Relaxed structures from a DFT study of interstitial C near the interface of nitrided SiO2 on the polar faces of 4H-SiC

They can include metastable forms and reference structures, such as a clean host or a free molecule. Learned potentials proposed many of the starting structures, and made any amorphous part.

A periodic cell (C84H3N13O62Si122, charge -2), relaxed in r2SCAN:
284
Lattice="11.0972 0 0 -0.4268 11.089 0 -0.4669 -0.38 26.8402" pbc="T T T"
C 7.989 0.704 0.565
C 2.03 2.044 0.721
C 3.264 7.288 0.727
C 0.197 7.946 0.711
C 10.149 2.926 0.808
Si 5.823 4.745 0.861
C 1.202 5.059 0.889
C 6.259 6.648 0.869
N 8.39 8.877 0.905
N 5.399 9.579 0.91
N 10.557 10.977 0.914
N 5.011 1.381 0.951
N 7.168 3.543 1.045
N 4.094 4.249 0.96
N 9.259 5.786 1.011
N 2.449 10.248 0.962
Si 8.016 7.109 1.204
Si 9.737 1.135 1.317
Si 10.044 9.305 1.311
Si 7.106 10.03 1.277
Si 1.58 0.326 1.372
Si 6.7 1.901 1.386
Si 3.744 2.586 1.376
Si 0.772 3.327 1.432
Si 2.935 5.503 1.444
Si 4.989 7.874 1.359
Si 1.983 8.548 1.351
Si 4.142 10.766 1.384
Si 8.79 4.118 1.456
Si -0.179 6.238 1.478
C 9.687 1.136 3.228
C 5.859 4.842 3.236
C 8.011 7.074 3.233
C 4.974 7.796 3.248
C 10.135 9.248 3.229
C 7.125 10.038 3.209
C 1.583 0.384 3.269
C 6.711 1.849 3.273
C 3.714 2.594 3.275
C 0.751 3.335 3.307
C 8.846 4.088 3.321
C 2.882 5.566 3.313
C -0.114 6.292 3.333
C 1.992 8.504 3.254
C 4.137 10.74 3.277
Si 7.533 5.35 3.85
Si 6.72 8.284 3.836
Si 8.838 10.488 3.848
Si 6.274 0.144 3.895
Si 3.292 0.882 3.902
Si 0.302 1.609 3.889
Si 8.406 2.361 3.893
Si 5.444 3.143 3.854
Si 2.461 3.834 3.914
Si 10.549 4.568 3.926
Si 4.614 6.042 3.869
Si 1.595 6.788 3.911
Si 9.68 7.538 3.891
Si 3.707 9.014 3.889
Si 0.723 9.743 3.883
C 6.276 0.139 5.801
C 3.293 0.879 5.804
C 0.303 1.612 5.79
C 8.416 2.354 5.795
C 5.437 3.1 5.781
C 2.451 3.838 5.808
C 10.557 4.574 5.814
C 7.564 5.333 5.783
C 4.583 6.067 5.791
C 1.592 6.797 5.811
C 9.697 7.543 5.8
C 6.703 8.284 5.77
C 3.71 9.013 5.798
C 0.731 9.743 5.789
C 8.839 10.485 5.766
Si 1.585 0.377 6.399
Si 9.69 1.115 6.392
Si 6.705 1.869 6.405
Si 3.739 2.61 6.402
Si 0.741 3.342 6.407
Si 8.831 4.097 6.389
Si 5.861 4.832 6.393
Si 2.887 5.57 6.406
Si -0.124 6.311 6.406
Si 7.984 7.049 6.398
Si 5.001 7.782 6.403
Si 2.01 8.517 6.424
Si 10.12 9.259 6.407
Si 7.13 9.996 6.399
Si 4.143 10.735 6.418
C 1.587 0.371 8.29
C 9.693 1.109 8.282
C 6.709 1.868 8.311
C 3.738 2.609 8.295
C 0.739 3.341 8.299
C 8.83 4.095 8.28
C 5.853 4.827 8.307
C 2.882 5.567 8.3
C -0.129 6.313 8.295
C 7.985 7.049 8.312
C 4.997 7.781 8.313
C 2.008 8.516 8.332
C 10.122 9.265 8.314
C 7.13 9.998 8.307
C 4.142 10.733 8.323
Si -0.115 -0.101 8.932
Si 7.988 0.633 8.929
Si 5.001 1.373 8.937
Si 2.039 2.086 8.886
Si 10.094 2.845 8.864
Si 7.133 3.6 8.927
Si 4.152 4.333 8.939
Si 1.168 5.1 8.888
Si 9.269 5.809 8.926
Si 6.277 6.55 8.935
Si 0.294 8.026 8.95
Si 8.414 8.774 8.935
Si 5.424 9.497 8.942
Si 3.293 7.283 8.951
Si 2.432 10.24 8.954
C 10.088 2.841 10.722
C -0.107 -0.092 10.846
C 7.99 0.637 10.836
C 4.995 1.371 10.841
C 2.047 2.074 10.756
C 7.14 3.602 10.835
C 1.168 5.111 10.759
C 9.273 5.805 10.84
C 6.278 6.549 10.844
C 8.417 8.783 10.839
C 4.15 4.333 10.86
C 3.283 7.275 10.869
C 0.282 8.022 10.867
C 5.417 9.487 10.852
C 2.425 10.233 10.873
Si 0.734 3.339 11.155
Si 9.71 1.149 11.437
Si 6.703 1.877 11.441
Si 8.867 4.069 11.439
Si 7.992 7.051 11.438
Si 1.591 0.399 11.501
Si 3.708 2.605 11.462
Si 5.868 4.826 11.478
Si 2.848 5.545 11.489
Si -0.12 6.281 11.489
Si 4.989 7.754 11.493
Si 1.987 8.499 11.489
Si 10.12 9.285 11.477
Si 7.123 10.002 11.454
Si 4.143 10.73 11.462
C 0.735 3.332 12.883
C 9.727 1.175 13.343
C 6.687 1.886 13.316
C 8 7.062 13.309
C 7.114 10.011 13.347
C 3.69 2.614 13.377
C 8.902 4.054 13.369
C 5.906 4.834 13.401
C 2.826 5.506 13.434
C 4.971 7.724 13.423
C 1.97 8.489 13.379
C 10.116 9.316 13.393
C 4.139 10.714 13.357
C 1.593 0.42 13.5
C -0.128 6.257 13.452
Si 6.258 0.161 13.948
Si 0.36 1.843 13.905
Si 8.407 2.361 13.935
Si 2.215 3.74 13.896
Si -0.373 4.387 13.909
Si 7.663 5.336 13.932
Si 3.687 8.986 13.933
Si 8.808 10.556 13.949
Si 3.335 0.89 14.007
Si 5.425 3.129 13.994
Si 9.677 7.589 13.965
Si 6.7 8.267 13.976
Si 4.552 5.964 14.063
Si 1.567 6.736 14.086
Si 0.721 9.748 14.075
C 0.737 3.305 15.205
O 7.947 5.466 15.549
H 6.713 8.262 15.458
O 3.637 0.966 15.634
O 8.389 2.188 15.578
O 3.492 8.944 15.559
O 8.56 10.736 15.589
N 6.303 0.405 15.695
O 4.546 5.672 15.706
N 9.502 7.794 15.68
N 5.378 3.098 15.758
N 0.742 9.435 15.826
N 1.63 6.799 15.867
Si 7.925 0.748 16.203
Si 5.057 1.458 16.295
H 0.724 3.28 16.295
Si 2.137 8.439 16.298
Si 8.978 6.34 16.443
Si 5.01 4.487 16.742
O 10.347 5.457 16.707
Si -0.618 8.792 16.71
Si 0.607 6.262 17.183
O 6.126 5.164 17.714
O 0.025 7.69 17.726
O 7.923 0.845 17.781
O 3.919 3.914 17.84
O 8.205 6.794 17.759
O 2.602 8.414 17.822
O 9.792 9.714 17.847
O 4.895 1.496 17.907
Si 6.867 6.341 18.54
O 1.156 5.662 18.604
O 5.927 7.652 18.706
Si 3.993 2.567 18.761
O 0.247 0.682 18.892
O 2.501 1.985 18.971
Si 7.609 0.355 19.284
O 6.006 10.322 19.305
O 2.047 10.424 19.333
Si 10.007 10.47 19.261
Si 2.451 8.859 19.356
Si 1.711 0.742 19.598
Si 5.517 8.825 19.757
O 8.547 10.787 19.802
O 7.437 5.781 19.93
Si 0.668 6.379 20.028
O 3.924 8.783 20.003
O 7.409 1.706 20.132
O 10.129 6.178 20.107
O 1.394 7.856 20.066
O 4.646 2.75 20.208
O -0.374 9.814 20.594
Si 8.796 5.483 20.771
O 8.905 3.85 20.866
O 6.221 8.44 21.142
O 1.455 0.836 21.204
Si 7.897 2.669 21.359
O 1.211 5.692 21.375
Si 5.11 2.541 21.749
O 6.52 3.335 21.905
Si 0.232 10.657 21.879
O 5.48 1.001 22.138
O 8.563 6.093 22.225
O 7.647 10.33 22.202
O 8.629 1.774 22.493
Si 6.614 9.137 22.537
O 3.903 2.945 22.705
O 10.541 0.046 22.802
O 1.275 9.87 22.829
Si 8.975 0.282 23.038
Si 1.331 5.758 22.993
O 5.33 9.768 23.274
O 1.717 4.253 23.401
Si 5.304 0.2 23.543
Si 7.716 6.503 23.54
O 2.401 6.87 23.458
O 7.284 8.048 23.457
O -0.045 6.141 23.737
O 6.472 5.523 23.75
O 3.742 0.186 23.856
Si 3.124 3.658 23.939
Si 2.091 10.288 24.191
O 4.01 4.895 24.354
O 8.624 -0.015 24.601
O 6.16 0.848 24.772
O 8.721 6.538 24.776
Si 3.112 7.413 24.815
O 4.696 7.182 24.86
O 2.679 8.981 24.901
O 2.633 2.554 25.041
Si 5.415 5.615 25.023
O 1.572 0.093 25.15
Si 10.184 6.038 25.098
O -0.045 2.099 25.217
O 8.302 2.35 25.341
O 10.037 4.443 25.438
Si 7.607 0.866 25.54
Si 1.453 1.633 25.679
Si 9.762 2.893 25.829
O 5.527 4.293 26.045
O -0.27 7.14 26.139
O 2.51 6.683 26.154
C 6.482 6.404 26.438
H 0.799 4.685 26.641

A periodic cell (C84H3N13O62Si122, charge +2), relaxed in r2SCAN:
284
Lattice="11.0972 0 0 -0.4268 11.089 0 -0.4669 -0.38 26.8402" pbc="T T T"
C 7.979 0.7 0.559
C 2.024 2.062 0.707
C 3.311 7.279 0.72
C 0.186 7.947 0.672
C 10.123 2.943 0.813
N 4.999 1.378 0.931
C 1.218 5.064 0.866
C 6.33 6.621 0.882
N 8.378 8.796 0.908
N 5.401 9.569 0.896
N 2.447 10.254 0.944
N 10.542 10.982 0.906
N 7.084 3.613 0.992
N 4.193 4.287 0.976
N 9.232 5.838 1.015
Si 9.725 1.141 1.333
Si 1.983 8.561 1.33
Si 10.064 9.313 1.318
Si 7.105 10.029 1.295
Si 1.573 0.334 1.375
Si 6.677 1.877 1.373
Si 3.738 2.569 1.376
Si 0.763 3.334 1.437
Si 4.945 7.952 1.417
Si 4.119 10.776 1.388
Si 8.789 4.131 1.47
Si 5.796 4.638 1.543
Si 2.931 5.521 1.463
Si -0.144 6.255 1.476
Si 8.162 7.142 1.497
C 9.681 1.141 3.227
C 1.989 8.502 3.228
C 10.126 9.249 3.22
C 7.128 10.039 3.205
C 1.576 0.388 3.256
C 6.707 1.865 3.255
C 3.708 2.601 3.264
C 0.746 3.341 3.298
C 8.83 4.097 3.317
C 5.854 4.854 3.336
C 2.881 5.57 3.312
C -0.121 6.294 3.32
C 7.975 7.07 3.313
C 4.985 7.797 3.26
C 4.136 10.745 3.265
Si 6.271 0.15 3.909
Si 3.279 0.879 3.917
Si 0.299 1.613 3.906
Si 8.408 2.356 3.917
Si 5.416 3.076 3.934
Si 2.447 3.833 3.939
Si 10.553 4.567 3.946
Si 1.587 6.796 3.931
Si 9.709 7.554 3.941
Si 6.7 8.325 3.913
Si 3.689 9.033 3.91
Si 0.722 9.75 3.893
Si 8.84 10.5 3.875
Si 7.57 5.333 3.963
Si 4.564 6.079 3.953
C 6.275 0.147 5.796
C 3.289 0.884 5.798
C 0.3 1.616 5.787
C 8.412 2.36 5.797
C 5.431 3.104 5.803
C 2.447 3.843 5.809
C 10.549 4.578 5.813
C 7.558 5.334 5.822
C 4.579 6.073 5.816
C 1.587 6.8 5.809
C 9.689 7.546 5.809
C 6.696 8.293 5.796
C 3.705 9.016 5.796
C 0.727 9.745 5.781
C 8.836 10.488 5.768
Si 1.58 0.38 6.42
Si 9.692 1.119 6.417
Si 6.71 1.868 6.442
Si 3.723 2.609 6.436
Si 0.735 3.342 6.431
Si 8.836 4.09 6.433
Si 2.872 5.57 6.442
Si -0.126 6.31 6.436
Si 7.981 7.06 6.45
Si 4.992 7.796 6.449
Si 2.003 8.522 6.449
Si 10.119 9.27 6.436
Si 7.131 10.012 6.436
Si 4.139 10.742 6.441
Si 5.852 4.834 6.452
C 1.585 0.374 8.29
C 9.692 1.113 8.286
C 6.708 1.872 8.319
C 3.735 2.613 8.302
C 0.737 3.345 8.3
C 8.83 4.098 8.294
C 5.85 4.83 8.325
C 2.878 5.571 8.308
C -0.132 6.317 8.301
C 7.984 7.054 8.327
C 4.994 7.787 8.325
C 2.006 8.52 8.334
C 10.121 9.269 8.318
C 7.13 10.005 8.316
C 4.141 10.737 8.323
Si 2.035 2.088 8.907
Si 10.096 2.846 8.889
Si 1.165 5.103 8.912
Si -0.115 -0.096 8.956
Si 7.99 0.639 8.957
Si 4.999 1.376 8.96
Si 7.134 3.602 8.958
Si 4.146 4.336 8.969
Si 9.271 5.813 8.956
Si 6.274 6.556 8.967
Si 3.289 7.289 8.978
Si 0.293 8.031 8.974
Si 8.415 8.782 8.963
Si 5.423 9.505 8.968
Si 2.431 10.245 8.974
C 10.089 2.844 10.732
C 7.993 0.642 10.845
C 4.997 1.376 10.845
C 2.047 2.077 10.761
C 7.143 3.606 10.844
C 1.168 5.115 10.765
C 9.275 5.809 10.85
C 8.419 8.787 10.848
C -0.107 -0.088 10.853
C 4.151 4.337 10.867
C 6.279 6.553 10.854
C 3.283 7.28 10.875
C 0.282 8.027 10.874
C 5.419 9.493 10.859
C 2.427 10.24 10.875
Si 0.735 3.343 11.174
Si 1.592 0.404 11.52
Si 9.713 1.152 11.461
Si 6.704 1.881 11.461
Si 3.708 2.61 11.479
Si 8.87 4.072 11.462
Si 5.869 4.83 11.498
Si 2.849 5.548 11.506
Si -0.117 6.285 11.509
Si 7.994 7.056 11.46
Si 4.99 7.76 11.512
Si 1.989 8.507 11.504
Si 10.122 9.29 11.498
Si 7.125 10.007 11.476
Si 4.145 10.736 11.477
C 0.738 3.336 12.896
C 6.691 1.891 13.324
C 8.004 7.065 13.32
C 9.731 1.179 13.356
C 3.693 2.619 13.381
C 8.907 4.058 13.377
C 5.909 4.839 13.407
C 2.831 5.511 13.434
C 4.974 7.731 13.428
C 1.975 8.498 13.382
C 10.118 9.321 13.404
C 7.119 10.015 13.358
C 4.144 10.721 13.359
C 1.595 0.424 13.502
C -0.122 6.262 13.457
Si 0.364 1.847 13.921
Si 8.411 2.367 13.949
Si 2.219 3.745 13.908
Si -0.368 4.392 13.924
Si 7.666 5.338 13.944
Si 3.692 8.995 13.94
Si 6.264 0.165 13.958
Si 3.337 0.894 14.009
Si 5.428 3.133 14.001
Si 9.683 7.592 13.976
Si 6.704 8.271 13.993
Si 8.811 10.562 13.971
Si 4.555 5.97 14.067
Si 1.577 6.746 14.084
Si 0.725 9.753 14.088
C 0.745 3.309 15.216
H 6.714 8.264 15.473
O 3.636 0.967 15.631
O 8.39 2.199 15.589
O 7.953 5.46 15.559
O 3.502 8.963 15.562
O 8.562 10.746 15.608
N 6.31 0.406 15.7
O 4.545 5.679 15.705
N 9.514 7.785 15.688
N 5.38 3.1 15.761
N 0.748 9.44 15.837
N 1.654 6.812 15.855
Si 7.926 0.761 16.217
Si 5.058 1.454 16.285
H 0.732 3.282 16.306
Si 2.152 8.453 16.302
Si 8.994 6.327 16.445
Si 5.005 4.492 16.735
O 10.37 5.452 16.701
Si -0.606 8.778 16.716
Si 0.637 6.256 17.152
O 6.104 5.182 17.724
O 0.06 7.68 17.729
O 7.909 0.884 17.801
O 3.907 3.912 17.826
O 8.222 6.776 17.766
O 2.627 8.432 17.828
O 4.883 1.473 17.894
O 9.772 9.68 17.854
Si 6.863 6.359 18.518
O 1.233 5.653 18.56
Si 3.989 2.558 18.719
O 5.959 7.692 18.714
O 0.273 0.65 18.875
O 2.507 1.993 19.01
Si 10.006 10.46 19.241
Si 7.624 0.391 19.301
Si 2.483 8.856 19.36
O 2.076 10.419 19.39
O 6.019 10.358 19.361
Si 1.721 0.733 19.598
O 8.996 -0.259 19.813
Si 5.536 8.85 19.761
O 7.421 5.813 19.935
O 10.163 6.14 19.945
Si 0.697 6.375 19.944
O 3.949 8.775 20.035
O 4.709 2.738 20.148
O 1.44 7.831 20.081
O 7.423 1.731 20.192
O -0.39 9.784 20.586
Si 8.836 5.536 20.66
O 8.857 3.929 20.95
O 1.431 0.831 21.21
O 6.239 8.466 21.174
Si 7.882 2.712 21.402
O 1.133 5.67 21.351
Si 5.09 2.446 21.67
Si 0.205 10.643 21.844
O 6.457 3.27 22.004
O 5.423 0.92 22.125
O 8.778 6.323 22.076
O 7.558 10.515 22.174
O 3.775 2.815 22.546
Si 6.639 9.247 22.507
O 8.673 1.883 22.56
O 10.527 0.031 22.799
O 1.243 9.854 22.826
Si 1.22 5.719 22.944
Si 8.983 0.361 23.021
O 6.419 5.86 23.098
Si 7.834 6.701 23.284
O 5.349 9.738 23.349
O 1.677 4.24 23.399
O 7.477 8.246 23.438
O 2.351 6.764 23.47
Si 5.282 0.168 23.551
O -0.123 6.108 23.745
Si 3.028 3.482 23.782
O 3.728 0.149 23.921
Si 5.206 5.755 24.094
O 4.157 4.594 24.238
Si 2.031 10.292 24.172
O 4.635 7.179 24.545
O 8.634 0.024 24.594
O 8.538 6.372 24.699
O 6.13 0.864 24.774
Si 3.015 7.437 24.763
O 2.587 8.962 24.917
O 2.603 2.512 25.004
Si 10.067 6.014 25.073
O 1.516 0.075 25.157
O -0.082 2.111 25.219
O 8.234 2.377 25.385
Si 7.587 0.86 25.511
O 9.977 4.447 25.496
O 6.214 5.227 25.51
Si 1.406 1.612 25.666
Si 9.72 2.885 25.83
O 2.698 6.631 26.145
O -0.378 7.14 26.099
C 6.031 5.79 26.537
H 0.801 4.691 26.617

A periodic cell (C84H3N13O62Si122, charge -3, net moment 1 μB), relaxed in r2SCAN:
284
Lattice="11.0972 0 0 -0.4268 11.089 0 -0.4669 -0.38 26.8402" pbc="T T T"
C 7.988 0.7 0.572
Si 5.841 4.731 0.628
C 2.04 2.044 0.729
C 3.257 7.286 0.728
C 0.194 7.938 0.715
C 10.147 2.919 0.818
C 6.204 6.564 0.826
N 4.134 4.242 0.938
C 1.216 5.05 0.896
N 8.398 8.879 0.899
N 5.401 9.558 0.916
N 10.561 10.971 0.921
N 5.013 1.368 0.958
N 7.143 3.549 1.019
N 9.274 5.768 0.996
Si 7.98 7.07 1.034
N 2.45 10.24 0.967
Si 9.738 1.127 1.323
Si 5 7.824 1.349
Si 1.981 8.536 1.348
Si 10.037 9.294 1.315
Si 7.107 10.009 1.27
Si 1.584 0.32 1.374
Si 6.694 1.903 1.392
Si 3.762 2.586 1.382
Si 0.774 3.322 1.439
Si 2.96 5.496 1.441
Si 4.149 10.744 1.388
Si 8.774 4.123 1.454
Si -0.18 6.227 1.479
C 9.685 1.127 3.236
C 7.996 7.056 3.23
C 10.133 9.239 3.235
C 7.125 10.026 3.211
C 1.583 0.376 3.275
C 6.71 1.845 3.28
C 3.717 2.59 3.283
C 0.751 3.327 3.315
C 8.837 4.08 3.323
C 2.887 5.556 3.316
C -0.118 6.282 3.336
C 4.971 7.783 3.259
C 1.991 8.495 3.256
C 4.136 10.731 3.284
C 5.855 4.825 3.395
Si 6.72 8.261 3.827
Si 8.834 10.476 3.847
Si 6.277 0.134 3.893
Si 3.293 0.875 3.902
Si 0.301 1.601 3.891
Si 8.403 2.356 3.896
Si 5.444 3.141 3.884
Si 2.464 3.828 3.919
Si 10.541 4.559 3.924
Si 7.522 5.348 3.865
Si 4.62 6.031 3.893
Si 1.594 6.776 3.908
Si 9.657 7.523 3.877
Si 3.711 9 3.889
Si 0.721 9.732 3.882
C 6.276 0.129 5.807
C 3.289 0.872 5.81
C 0.301 1.604 5.797
C 8.413 2.347 5.805
C 5.431 3.072 5.814
C 2.452 3.831 5.818
C 10.556 4.565 5.819
C 7.578 5.328 5.811
C 4.568 6.072 5.821
C 1.589 6.789 5.815
C 9.695 7.537 5.801
C 6.698 8.275 5.78
C 3.706 9.008 5.806
C 0.729 9.736 5.794
C 8.837 10.477 5.772
Si 1.583 0.368 6.4
Si 9.687 1.107 6.393
Si 6.702 1.856 6.416
Si 3.737 2.598 6.413
Si 0.74 3.335 6.407
Si 8.831 4.091 6.398
Si 5.86 4.824 6.376
Si 2.883 5.566 6.415
Si -0.129 6.305 6.402
Si 7.984 7.041 6.401
Si 4.996 7.778 6.411
Si 2.008 8.51 6.423
Si 10.117 9.25 6.404
Si 7.127 9.984 6.399
Si 4.141 10.728 6.417
C 1.586 0.364 8.296
C 9.692 1.102 8.29
C 6.71 1.859 8.326
C 3.732 2.602 8.31
C 0.737 3.334 8.307
C 8.831 4.085 8.294
C 5.852 4.82 8.312
C 2.876 5.559 8.313
C -0.132 6.306 8.3
C 7.984 7.045 8.324
C 4.996 7.779 8.327
C 2.006 8.509 8.339
C 10.12 9.258 8.319
C 7.13 9.992 8.316
C 4.141 10.727 8.331
Si -0.116 -0.108 8.934
Si 7.988 0.626 8.935
Si 5 1.367 8.941
Si 2.036 2.08 8.892
Si 10.093 2.837 8.87
Si 7.131 3.595 8.93
Si 4.151 4.328 8.942
Si 1.164 5.094 8.893
Si 9.267 5.804 8.928
Si 6.275 6.542 8.936
Si 0.291 8.019 8.95
Si 8.413 8.768 8.938
Si 5.424 9.493 8.947
Si 3.292 7.277 8.954
Si 2.432 10.234 8.955
C 10.088 2.834 10.732
C 7.991 0.632 10.847
C 4.995 1.366 10.85
C 2.045 2.068 10.765
C 7.139 3.597 10.843
C 1.165 5.105 10.767
C 9.272 5.8 10.847
C 8.417 8.779 10.848
C -0.108 -0.098 10.853
C 4.149 4.328 10.869
C 6.277 6.544 10.851
C 3.281 7.27 10.877
C 0.28 8.017 10.874
C 5.416 9.484 10.862
C 2.425 10.229 10.88
Si 0.733 3.334 11.16
Si 9.71 1.143 11.442
Si 6.703 1.873 11.446
Si 8.865 4.064 11.442
Si 7.991 7.047 11.44
Si 1.591 0.394 11.504
Si 3.707 2.601 11.466
Si 5.867 4.822 11.481
Si 2.847 5.54 11.491
Si -0.121 6.276 11.491
Si 4.989 7.75 11.495
Si 1.986 8.495 11.491
Si 10.119 9.28 11.479
Si 7.122 9.998 11.46
Si 4.143 10.726 11.466
C 0.735 3.329 12.89
C 6.686 1.883 13.324
C 8 7.059 13.314
C 9.727 1.171 13.351
C 3.69 2.611 13.386
C 8.902 4.05 13.375
C 5.905 4.831 13.409
C 2.825 5.503 13.44
C 4.97 7.721 13.429
C 1.97 8.486 13.384
C 10.115 9.314 13.399
C 7.112 10.008 13.357
C 4.138 10.712 13.365
C 1.593 0.418 13.508
C -0.128 6.254 13.458
Si 0.36 1.839 13.912
Si 8.407 2.358 13.939
Si 2.215 3.737 13.901
Si -0.374 4.384 13.913
Si 7.663 5.333 13.936
Si 3.686 8.983 13.936
Si 6.257 0.159 13.954
Si 3.335 0.887 14.014
Si 5.425 3.127 13.999
Si 9.678 7.586 13.967
Si 6.7 8.262 13.981
Si 8.807 10.553 13.956
Si 4.551 5.961 14.065
Si 1.568 6.734 14.088
Si 0.721 9.746 14.078
C 0.737 3.303 15.213
H 6.712 8.255 15.464
O 3.638 0.965 15.643
O 8.388 2.187 15.583
O 7.95 5.463 15.555
O 3.493 8.943 15.563
O 8.557 10.735 15.596
N 6.302 0.404 15.703
O 4.541 5.672 15.711
N 9.505 7.792 15.682
N 5.378 3.099 15.766
N 0.743 9.435 15.83
N 1.632 6.799 15.87
Si 7.923 0.748 16.209
Si 5.057 1.459 16.303
H 0.723 3.278 16.302
Si 2.138 8.439 16.301
Si 8.978 6.34 16.446
Si 5.01 4.489 16.746
O 10.347 5.458 16.715
Si -0.616 8.79 16.711
Si 0.61 6.263 17.184
O 6.125 5.176 17.713
O 0.03 7.691 17.728
O 7.92 0.853 17.786
O 3.924 3.919 17.85
O 8.201 6.805 17.755
O 2.604 8.424 17.825
O 9.791 9.71 17.846
O 4.899 1.501 17.916
Si 6.866 6.353 18.54
O 1.169 5.665 18.6
O 5.93 7.667 18.708
Si 3.998 2.573 18.774
O 0.257 0.679 18.872
O 2.503 1.991 18.967
Si 7.614 0.369 19.294
O 6.01 10.335 19.314
O 2.057 10.432 19.341
Si 10.013 10.474 19.256
Si 2.457 8.865 19.361
Si 1.713 0.748 19.595
Si 5.525 8.836 19.767
O 8.557 10.799 19.795
O 7.437 5.789 19.925
Si 0.669 6.383 20.023
O 3.93 8.79 20.006
O 7.425 1.725 20.134
O 10.129 6.192 20.069
O 1.4 7.858 20.065
O 4.639 2.756 20.223
O -0.368 9.823 20.588
Si 8.804 5.509 20.763
O 8.913 3.876 20.864
O 6.233 8.452 21.146
O 1.442 0.854 21.195
Si 7.905 2.695 21.362
O 1.19 5.687 21.367
Si 5.116 2.564 21.769
O 6.526 3.359 21.896
Si 0.226 10.673 21.878
O 5.489 1.025 22.15
O 8.594 6.154 22.198
O 7.621 10.393 22.173
O 8.642 1.812 22.499
Si 6.628 9.171 22.535
O 3.924 2.974 22.733
O 10.529 0.059 22.789
O 1.272 9.893 22.824
Si 8.965 0.311 23.036
Si 1.313 5.76 22.991
O 5.335 9.783 23.265
O 1.716 4.257 23.386
O 2.341 6.911 23.44
O 7.37 8.12 23.44
Si 7.731 6.553 23.514
Si 5.307 0.212 23.551
O 6.453 5.607 23.636
O -0.069 6.118 23.729
O 3.743 0.191 23.849
Si 3.134 3.709 23.955
Si 2.087 10.3 24.194
O 3.974 4.993 24.32
O 8.615 -0.011 24.59
O 4.681 7.25 24.739
O 6.159 0.85 24.784
O 8.72 6.524 24.758
Si 3.103 7.423 24.79
O 2.642 8.988 24.906
Si 5.453 5.7 24.968
O 1.578 0.122 25.142
O 2.639 2.594 25.053
Si 10.176 6.026 25.102
O -0.039 2.106 25.225
O 8.308 2.342 25.345
O 10.037 4.434 25.44
Si 7.607 0.863 25.554
Si 1.465 1.658 25.688
Si 9.764 2.889 25.844
O 5.541 4.243 25.851
O 2.541 6.681 26.143
O -0.274 7.129 26.139
C 6.508 6.477 26.342
H 0.805 4.676 26.647
